amorphous phase of In-Ga-Zn-O with 2:3:1 cation stoichiometry, Ga atom (bonded to 4 O; 2.62 Å from the defect) at interstitial H (charge +1; as a hydroxyl; nearest metals Ga at 2.5 Å, Ga at 2.6 Å, Ga at 2.6 Å, Zn at 2.7 Å and In at 2.8 Å)
functional: r2SCAN meta-GGA
remark: not checked against measurements; a learned potential made the glass; without the cell's charged background, about 0.2 eV higher per unit of positive charge; with the core hole its sign may differ
initial-state Ga 1s binding-energy shift (relative to its element's mean in the defect-free film): 0.21 eV
initial-state Ga 1s binding-energy shift (relative to the same atom without the defect): 0.29 eV

t-Hf0.5Zr0.5O2 (P42/nmc) co-doped on the anion sublattice with 3.12% N and 3.12% F, zero stress, one Hf16Zr16O60N2F2 special quasirandom structure (SQS)
functional: DFT-LDA
remark: not checked against measurements; the tetragonal cell is distorted, and is tetragonal only on average
shortest edge of the pseudocubic cell: 5.032 Å
middle edge of the pseudocubic cell: 5.044 Å
longest edge of the pseudocubic cell: 5.127 Å